{"compound": "Ca3YZr2N6", "space_group": "C2/m", "method": "r²SCAN", "volume [Å³/atom]": 13.8}
{"compound": "Ba₂Ag₅Ge₃", "space_group": "P4̄m2", "method": "r²SCAN", "interband ε2 (0.5 eV)": 39, "interband ε2 (0.75 eV)": 42, "interband ε2 (1 eV)": 33, "interband ε2 (1.25 eV)": 25, "interband ε2 (1.5 eV)": 21, "interband ε2 (2 eV)": 22}
{"compound": "NbCoIrGa", "space_group": "F4̄3m", "method": "r²SCAN", "site moments (Nb) [μB]": 0.11, "site moments (Co) [μB]": 1.74, "site moments (Ir) [μB]": 0.19}
{"compound": "Ca₂PdPt₃Si₄", "space_group": "P4̄m2", "method": "r²SCAN", "shear modulus [GPa]": 42.4, "Young's modulus [GPa]": 115, "Poisson ratio": 0.36, "density [g/cm³]": 8.45, "hydrostatic bulk modulus [GPa]": 134, "universal anisotropy index": 1.1}